DFT results

When SnSiO₃ (Pm3̄m) is calculated with r2SCAN, the min. optical phonon freq. at Γ (imag. as negative) is -118.2 1/cm.

When Li₂MnTa₂O₇ (Cmcm) is calculated with PBE+U, the ΔE_f is -2.92 eV atom⁻¹.

We ran PET-OMat-S (machine-learned potential) on NbV₃C₄ (Pm3̄m) (remark: without LO-TO splitting) and found that its ω_max(Γ) is 719 1/cm.

When KEuHfWO6 (F-43m) (at 6 GPa) is calculated with TPSS (remark: doubtful), the density of states within about 0.2 eV of the Fermi energy is 0.302 states/eV per atom and the spin polarization P close to the Fermi level is 31.69 %.

We ran LDA on hexagonal MgB₂ and found that its bulk elastic modulus is 161 GPa. In the lab, MgB2 (P6/mmm) shows a bulk modulus of 147.2 GPa.

We ran LDA on KGeI₃ (R3m) and found that its average volume per atom is 39.0 A^3/atom.

When YHfC₂ (R3̄m) is calculated with LDA, the ΔE_f is -0.52 eV atom⁻¹.

We ran HSE06@PBE on CuAu-ordered InGaP₂ (+0.75% uniaxial strain along [110]) and found that its calculated energy gap is 1.71 eV. As measured, unstrained InGaP2 (phase not stated) has a band gap of 1.8 eV.